Computed values

At the GGA-PBEsol level, Cd4SnSiO8 (F-43m) shows a computed min. direct gap of 0.583 eV.
At the MACE-MPA-0 (machine-learned potential) level, Y3Pt2Zn (P4/mmm) shows a Hill shear modulus of 33.87 GPa, a Young's modulus E in the Hill approximation of 89.31 GPa, an elastic stiffness constant C11 of 132.1 GPa, an elastic stiffness constant C12 of 65.88 GPa, an elastic stiffness constant C13 of 61.53 GPa and an elastic stiffness constant C33 of 102.7 GPa.